Simulation summary

Crystal, System, Theory, Remark, Shift of the onset of the O K-edge absorption (relative to the same atom without the defect) [eV], Shift of the centroid of the O K-edge absorption (relative to the same atom without the defect) [eV]
amorphous InGaZnO4 of low density (5.24 g/cm³), "O atom (of a hydroxyl; neighbours In at 2.13 Å (which has 5 O), In at 2.19 Å (6 O); H at 0.987 Å; 0.99 Å from the defect) at interstitial H (charge +1; as a hydroxyl; nearest metals In at 2.6 Å, In at 2.6 Å, In at 2.9 Å, Ga at 3.1 Å and In at 3.1 Å)", r2SCAN with a full core hole, such values missed their lab check; a learned potential made the glass, 1.72, 0.91